Simulation summary

Compound, Symmetry, Case, Theory, Result
LuZnAsO, R3̄m, temperature: 300, Boltzmann equation in PET-MAD (on a structure that the potential relaxed and DFT didn't), "Λ50 at 300 K (phonon BTE, MLIP) 21.3 nm"
SrSc₂ZrS₆, P3̄1m, temperature: 300, Boltzmann equation in PET-OMAD (on a structure that the potential relaxed and DFT didn't), "Λ50 at 300 K (phonon BTE, MLIP) 23.4 nm"
LuZnPO, P4/nmm, temperature: 300, Boltzmann equation in PET-MAD (on a structure that the potential relaxed and DFT didn't), "Λ50 at 300 K (phonon BTE, MLIP) 16.1 nm"
NaTi₂Ni₃Sb₃, Imm2, temperature: 300, Boltzmann equation in PET-OMat (on a structure that the potential relaxed and DFT didn't), "Λ50 at 300 K (phonon BTE, MLIP) 38.4 nm"
FePS, P2₁/c, "temperature: 300, grain: 50", Boltzmann equation in PET-OMat (on a structure that the potential relaxed and DFT didn't), "Λ50 at 300 K (phonon BTE, MLIP) 67.4 nm; direction-averaged κL for 50 nm grains at 300 K from the phonon BTE with an MLIP 22.9 W/(m K)"
BaSrTi2N4, P4mm, temperature: 300, Boltzmann equation in PET-OMAD (on a structure that the potential relaxed and DFT didn't), "Λ50 at 300 K (phonon BTE, MLIP) 9.5 nm"
Zn₂GaTaN₄, I4̄, "temperature: 300, grain: 20", Boltzmann equation in PET-OMAD (on a structure that the potential relaxed and DFT didn't), "Λ50 at 300 K (phonon BTE, MLIP) 178.2 nm; direction-averaged κL for 20 nm grains at 300 K from the phonon BTE with an MLIP 6.8 W/(m K)"
ZrOSe, P213, temperature: 300, Boltzmann equation in PET-OMAD (on a structure that the potential relaxed and DFT didn't), "Λ50 at 300 K (phonon BTE, MLIP) 32.3 nm"
Ge₃Si, I4̄2d, temperature: 300, Boltzmann equation in PET-MAD (on a structure that the potential relaxed and DFT didn't), "Λ50 at 300 K (phonon BTE, MLIP) 502.5 nm"
LaI₃, Cmcm, temperature: 300, Boltzmann equation in PET-MAD (on a structure that the potential relaxed and DFT didn't), "Λ50 at 300 K (phonon BTE, MLIP) 11.2 nm"
Na₂SiO₃, Cmc2₁, temperature: 300, Boltzmann equation in PET-MAD (on a structure that the potential relaxed and DFT didn't), "Λ50 at 300 K (phonon BTE, MLIP) 17.8 nm"
LaBiZrO₆, P312, temperature: 300, Boltzmann equation in PET-MAD (on a structure that the potential relaxed and DFT didn't), "Λ50 at 300 K (phonon BTE, MLIP) 26.6 nm"
Bi₂Sb₂Si₂Se₃, P3̄m1, temperature: 300, Boltzmann equation in PET-MAD (on a structure that the potential relaxed and DFT didn't), "Λ50 at 300 K (phonon BTE, MLIP) 59.5 nm"
Na₃InO₂F₂, R3̄m, temperature: 300, Boltzmann equation in PET-MAD (on a structure that the potential relaxed and DFT didn't), "Λ50 at 300 K (phonon BTE, MLIP) 12.6 nm"
HgZrP2O8, I-4m2, temperature: 300, Boltzmann equation in PET-MAD (on a structure that the potential relaxed and DFT didn't), "Λ50 at 300 K (phonon BTE, MLIP) 20.7 nm"
SrNiCo2O6, C2/m, temperature: 300, Boltzmann equation in PET-OMat (on a structure that the potential relaxed and DFT didn't), "Λ50 at 300 K (phonon BTE, MLIP) 12.3 nm"
MgTi2O3, R-3m, temperature: 300, Boltzmann equation in PET-OMAD (on a structure that the potential relaxed and DFT didn't), "Λ50 at 300 K (phonon BTE, MLIP) 18.9 nm"
MgGeP2, I-42d, temperature: 300, Boltzmann equation in PET-OMAD (on a structure that the potential relaxed and DFT didn't), "Λ50 at 300 K (phonon BTE, MLIP) 118.0 nm"
KNaAuP, P21/m, temperature: 300, Boltzmann equation in PET-MAD (on a structure that the potential relaxed and DFT didn't), "Λ50 at 300 K (phonon BTE, MLIP) 3.9 nm"
PtGeTe, P2₁3, temperature: 300, Boltzmann equation in PET-MAD (on a structure that the potential relaxed and DFT didn't), "Λ50 at 300 K (phonon BTE, MLIP) 95.9 nm"
MgAuScS₃, R3m, temperature: 300, Boltzmann equation in PET-MAD (on a structure that the potential relaxed and DFT didn't), "Λ50 at 300 K (phonon BTE, MLIP) 15.3 nm"
ZrICl, P6̄m2, temperature: 300, Boltzmann equation in PET-MAD (on a structure that the potential relaxed and DFT didn't), "Λ50 at 300 K (phonon BTE, MLIP) 45.4 nm"
delafossite CuRhO₂, -, temperature: 300, Boltzmann equation in PET-MAD (on a structure that the potential relaxed and DFT didn't), "Λ50 at 300 K (phonon BTE, MLIP) 66.6 nm"
Zn2Ga2Te5, Imm2, "temperature: 300, grain: 50", Boltzmann equation in PET-MAD (on a structure that the potential relaxed and DFT didn't), "Λ50 at 300 K (phonon BTE, MLIP) 74.3 nm; direction-averaged κL for 50 nm grains at 300 K from the phonon BTE with an MLIP 2.3 W/(m K)"
MgSnP₂O₈, C2/m, temperature: 300, Boltzmann equation in PET-MAD (on a structure that the potential relaxed and DFT didn't), "Λ50 at 300 K (phonon BTE, MLIP) 21.4 nm"
SrGeO₃, Pm3̄m, temperature: 300, Boltzmann equation in PET-MAD (on a structure that the potential relaxed and DFT didn't), "Λ50 at 300 K (phonon BTE, MLIP) 13.2 nm"